Simulation summary

Formula  Symmetry  Theory  B0 [GPa]
CaSnSeO6  P312  SevenNet-l3i5 (machine-learned potential)  99
orthorhombic MnFe₂Ga₃  No. 65  PBEsol  113
orthorhombic Ba₃CaS₄  No. 65  SevenNet-l3i5 (machine-learned potential)  44
cubic MgZrPdAg  No. 216  PBEsol  119
rhombohedral Hf₂CAl  No. 160  PBEsol  142
cubic Mg₂Sc₆CO  No. 225  PBEsol  88
orthorhombic NbRuIrCu  No. 47  HSEsol  287
Cs2HgGeCl6  Fm-3m  PET-MAD-S 1.6 (machine-learned potential)  31
hexagonal YZrNi₄Ga₂  No. 187  PBEsol  133
CaCo2BP  I4mm  PBEsol  98
monoclinic Ag₂HgSiTe₂Se₂  No. 7  MACE-MPA-0 (machine-learned potential)  37
cubic In₃GaSb₄  No. 215  PET-MAD-S 1.6 (machine-learned potential)  44
tetragonal MoPt₃Al₂  No. 123  HSE06  239
monoclinic AgAlSTe  No. 9  PBEsol  59
MoNi5  P-62m  PBEsol  251
tetragonal Y₃Pd₂Cu  No. 123  PBEsol  92
monoclinic TaNb₂N  No. 12  PBEsol  238
orthorhombic Ca₆SiGeO₂  No. 44  PBEsol  63
tetragonal YPtAuAg  No. 119  HSE06  119
trigonal Zr₂TaSiC₄  No. 156  PBEsol  170
tetragonal sodium cadmium orthophosphate  No. 82  MACE-MPA-0 (machine-learned potential)  48
tetragonal HfTa₂W₃C₆  No. 99  PET-MAD-S 1.6 (machine-learned potential)  296
MgHgSn2P4  I-4  PBEsol  63
triclinic AgInSnTe₂Se₂  No. 1  MACE-MPA-0+D3(BJ) (machine-learned potential)  31